Computed values

Within r²SCAN, TiFeAs (space group P-62m) is found to have a highest phonon frequency of 339 cm-1, a mean phonon frequency of 211 cm-1, a Debye temperature of the mean phonon frequency of 404 K, a widest phonon gap of 0 cm-1, a zero point energy of 39.2 meV/atom and an isochoric specific heat at 298 K of 0.382 J/(g K).